Simulation summary

In$_{3}$Al$_{3}$AsPSb$_{4}$ (Cm); r2SCAN meta-GGA (remark: doubtful: it includes the strain energy of another functional's geometry); energy relative to the composition-weighted average of In$_{3}$Al$_{3}$As$_{2}$Sb$_{4}$ and In$_{3}$Al$_{3}$P$_{2}$Sb$_{4}$ in their Cm forms: 0.213 meV per atom